Calculated properties

* Sc2O3 (space group R-3c), (01-12) surface: r2SCAN (remark: with the H2O split) adsorption energy of H2O on a metal or metalloid ion -1.40 eV, adsorption energy of H2O on a metal or metalloid ion less that of NH3 -0.32 eV
* Li2Pb2S3 (space group C2/m), (11-2) surface: r2SCAN+rVV10 surface energy 0.46 J/m2
* IrV₂C (space group P6₃/mmc, hexagonal): r2SCAN net magnetic moment 0.00 μB/atom
* Ga₂Mg₄Y (space group Cmmm, orthorhombic): r2SCAN volume 21.6 Å³/atom
* Sb3AsTe6 (space group R3m): G₀W₀@r2SCAN calculated band gap by G0W0 0.41 eV
* V7O13 (space group P-1): r2SCAN+U+rVV10 largest atomic moment 1.35 μB, magnetisation 0.53 T, lead of parallel spins over the best other order 8 meV per magnetic atom
* IrO₃H (space group C2/c, monoclinic): r2SCAN density 9.01 g/cm³, cohesive energy 4.41 eV/atom, states at Fermi level 0.457 per eV per atom
* scandium disilicate(10-2) surface (space group P-1, triclinic): r2SCAN surface energy 0.98 J/m2
* ordered Ga₀.₂₅Al₀.₇₅P (space group P-43m, cubic): HSE06 calculated band gap 2.31 eV
* AlZr₄C₃ (space group P6₃/mmc, hexagonal), neutral C-site vacancy (VC), μ_C at the C-rich limit: r2SCAN formation energy 2.25 eV
* RuZn₃Cd₈Te₁₂ (space group P1, triclinic): r2SCAN formation energy -0.44 eV/atom
* Sc5Te2 (space group Cmcm): r2SCAN+rVV10 (remark: the magnetic order is undecided) net magnetic moment 0.16 μB/atom
* aluminum tungstate (space group Pbcn, orthorhombic): r2SCAN net magnetic moment 0.00 μB/atom
* Sn₃CuK (space group I4mm, tetragonal): r2SCAN density 5.80 g/cm³, energy above competing phases 29 meV/atom, cohesive energy 3.04 eV/atom, states at Fermi level 0.33 per eV per atom
* LiSrMgGaS4 (space group I-4): HSE06 calculated least direct gap 4.35 eV
* WSc₂O₆ (space group Pbcn, orthorhombic): r2SCAN volume 11.5 Å³/atom
* Al₉ZrTb₂ (space group P4/mmm, tetragonal): r2SCAN formation energy -0.47 eV/atom
* InSr₂LiGe₂ (space group Pnma, orthorhombic): r2SCAN+rVV10 bulk modulus 44 GPa
* ordered Ga₀.₂₅Al₀.₇₅As (space group I-43m, cubic): r2SCAN density 4.09 g/cm³, energy above competing phases 2 meV/atom, cohesive energy 3.72 eV/atom
* BiGa₁₅Ir₂₄La₈ (space group Cmm2, orthorhombic): r2SCAN density 13.49 g/cm³, energy above competing phases 27 meV/atom, cohesive energy 5.86 eV/atom, states at Fermi level 0.57 per eV per atom
* Al₂ZrSi (space group I-4m2, tetragonal): r2SCAN formation energy -0.46 eV/atom
* LaBaSi₂ (space group Cmcm, orthorhombic): r2SCAN elongation of the equilibrium shape 1.36, flatness of the equilibrium shape 1.317, share of the equilibrium shape on its main form of face 24 %, mean surface energy of the equilibrium shape 0.68 J/m², formation energy of a 5 nm particle -0.524 eV per atom, sphericity of the equilibrium shape 0.91
* Mn5Ga6 (space group C2/m), (100) surface: r2SCAN surface energy 1.11 J/m2
* HoY3O6 (space group Ia-3), (111) surface: r2SCAN+rVV10 (remark: 4f levels left out) semilocal ionisation energy 6.25 eV, semilocal electron affinity 1.73 eV